First-principles data

1. Mo1 Sc2 [Cmcm, no. 63]: DFT (r2SCAN) weighted surface energy of the Wulff shape 1.18 J/m2, dominant facet family's share of the equilibrium crystal shape (ECS) area 36 %, Wulff shape flatness 1.45, elongation of the Wulff polyhedron 1.1, sphericity of the equilibrium crystal shape 0.89, 5 nm particle formation energy 0.396 eV/atom
2. Al1 Co3 Fe2 [P-3m1, no. 164]: DFT (r2SCAN) weighted surface energy of the Wulff shape 2.73 J/m2, Wulff shape flatness 1.01, elongation of the Wulff polyhedron 1, sphericity of the equilibrium crystal shape 0.95, 5 nm particle formation energy -0.094 eV/atom
3. CoTiO3 [R32]: DFT (r2SCAN) weighted surface energy of the Wulff shape 1.167 J/m2, Wulff shape flatness 1.06, elongation of the Wulff polyhedron 1, 5 nm particle formation energy -2.328 eV/atom
4. CrB-type scandium monosilicide [Cmcm, no. 63]: DFT (r2SCAN) weighted surface energy of the Wulff shape 1.294 J/m2, dominant facet family's share of the equilibrium crystal shape (ECS) area 66 %, Wulff shape flatness 1.02, elongation of the Wulff polyhedron 1.11, sphericity of the equilibrium crystal shape 0.88, 5 nm particle formation energy -0.671 eV/atom